Computed values

compound, system, method, remark, ¹⁷O NMR quadrupolar coupling parameter C_Q [MHz]
amorphous InGaZnO4, "O atom (bonded to 1 Ga and 2 Zn; 1.80 Å from the defect) at interstitial H (charge +1; as a hydroxyl; nearest metals Ga at 2.5 Å, Zn at 2.6 Å, Zn at 2.7 Å, In at 2.7 Å and Zn at 3.1 Å)", LAK on r2SCAN geometries, such values missed their lab check; a learned potential made the glass, -2.24
"amorphous multicomponent oxide with In, Ga and Zn cations in a mole ratio of 1:3:2", "O atom (bonded to 1 In and 2 Ga; 3.04 Å from the defect) at interstitial H (charge -1; as H on metal; nearest metals In at 1.8 Å, Zn at 2.2 Å, Zn at 2.9 Å, Zn at 2.9 Å and Ga at 3.1 Å)", LAK on r2SCAN geometries, such values missed their lab check; a learned potential made the glass; usually not the lowest form at this charge; includes a lasting rearrangement of the glass, 4.23